Q: What does DFT (LDA) give for a neutral Al interstitial in In2GaAl2P5 (Cm) (30-atom cell) (remark: doubtful)?
A: The net spin moment of the cell is 0.000 μB and the largest spin moment on one atom is 0.000 μB.

Task: estimate the EAM (force field) result for the Al2Cu(100) surface (C2/m, #12) (11.9 Å slab).
Answer: surface energy 1.4 J/m2